{"compound": "La4YSi2B8", "space_group": "P4/mbm", "method": "r2SCAN", "E_form [eV atom⁻¹]": -0.64}
{"compound": "Sm5Ga2Bi", "space_group": "I4/mcm", "method": "r2SCAN", "E_form [eV atom⁻¹]": -0.70}
{"compound": "cubic Nb3Tc", "space_group": "Fm-3m", "method": "r2SCAN", "E_form [eV atom⁻¹]": -0.21}
{"compound": "tetragonal Ba2TaNb4O9", "space_group": "P4/mmm", "method": "r2SCAN", "E_form [eV atom⁻¹]": -2.84}
{"compound": "tetragonal Sr2Ca2Bi2O", "space_group": "I4/mmm", "method": "HSE06", "E_form [eV atom⁻¹]": -1.66}
{"compound": "Ra12CaAu7", "space_group": "R-3", "method": "r2SCAN", "E_form [eV atom⁻¹]": -0.52}
{"compound": "V2ReOs", "space_group": "Fm-3m", "method": "r2SCAN", "E_form [eV atom⁻¹]": -0.40}
{"compound": "Ag4Cd", "space_group": "I4/m", "method": "r²SCAN+rVV10", "E_form [eV atom⁻¹]": -0.05}
{"compound": "cubic TlF", "space_group": "Pm-3m", "method": "r²SCAN+rVV10", "E_form [eV atom⁻¹]": -1.80, "observed": "TlF (rhomb, Pbcm): formation enthalpy -325.5 kJ/mol (298 K)"}
{"compound": "monoclinic Ba5SrO6", "space_group": "C2/m", "method": "r2SCAN", "E_form [eV atom⁻¹]": -2.79}
{"compound": "triclinic CoAl7Si8O28", "space_group": "P1", "method": "r2SCAN", "E_form [eV atom⁻¹]": -3.02}
{"compound": "tetragonal OsIn3", "space_group": "P4_2/mnm", "method": "r²SCAN+rVV10", "E_form [eV atom⁻¹]": -0.05}
{"compound": "orthorhombic TbTiTaO6", "space_group": "Pna2_1", "method": "HSE06", "E_form [eV atom⁻¹]": -3.34}
{"compound": "monoclinic LaIrO4", "space_group": "P2_1/c", "method": "r²SCANh", "E_form [eV atom⁻¹]": -2.04}
{"compound": "monoclinic BaSr3Zr4O12", "space_group": "Pm", "method": "r2SCAN", "E_form [eV atom⁻¹]": -3.58}
{"compound": "monoclinic HfV3O9", "space_group": "Cc", "method": "r²SCAN+U", "E_form [eV atom⁻¹]": -2.69}
{"compound": "TiMnBe4", "space_group": "F-43m", "method": "r2SCAN", "E_form [eV atom⁻¹]": -0.30}
{"compound": "cubic Ti16Al48B", "space_group": "Fm-3m", "system": "spin polarisation off", "method": "r2SCAN", "E_form [eV atom⁻¹]": -0.35}
{"compound": "Sc2Zr3Ge4", "space_group": "Pnma", "method": "r2SCAN", "E_form [eV atom⁻¹]": -0.89}
{"compound": "orthorhombic BaIn2", "space_group": "Imma", "method": "r²SCAN+rVV10", "E_form [eV atom⁻¹]": -0.66}
{"compound": "tetragonal Sc4Ga2O", "space_group": "I4/mmm", "method": "r2SCAN", "E_form [eV atom⁻¹]": -1.35}
{"compound": "tetragonal NdOCl", "space_group": "P4/nmm", "method": "r²SCAN+rVV10", "E_form [eV atom⁻¹]": -3.47, "observed": "formation enthalpy -241.7 kcal/mol (298 K)"}
{"compound": "GdAgTe2", "space_group": "P-421m", "method": "r²SCAN+rVV10", "E_form [eV atom⁻¹]": -1.06}
{"compound": "Ca3PtAl8O16", "space_group": "Cm", "method": "r2SCAN", "E_form [eV atom⁻¹]": -3.05}